First-principles data

| compound | case | functional | net spin within the atom's Voronoi cell [electrons] |
|---|---|---|---|
| hexagonal La2O3 | missing La atom complexed with a F-on-O substitution (V_La–F_O), charge -3, spin 1/2, on the O site with 4 La at a mean 2.39 Å, about Cs symmetry, nucleus: F with 3 La at 2.48 to 2.49 Å, part of the defect, 2.48 Å from the atom with the most spin | r2SCAN on HSE06 geometries | 0.059 |